Compound & Space group & System & Theory & Result \\
\hline
Zr$_{3}$CBi & Cmcm & gap: HSE06 & PBEsol, with independent particles & layer thickness d (OD = 3, λ = 193 nm) 43 nm; n (film, λ = 193 nm) 1.76; film extinction coefficient at 193 nm 2.47 \\
Ti$_{6}$Ga$_{2}$O & Fm$\bar{3}$m & - & Boltzmann equation in r2SCAN & κ$_{L}$ anisotropy (max/min) at 300 K from the r²SCAN phonon BTE 1.00; lowest principal lattice thermal conductivity at 300 K from the phonon Boltzmann equation with r2SCAN force constants 12.89 W/(m K); average frequency-normalised phonon broadening at 300 K at the r2SCAN level 0.8 %; isotropic average of the lattice thermal conductivity tensor at 300 K (Boltzmann transport, r2SCAN meta-GGA) 12.89 W/(m K) \\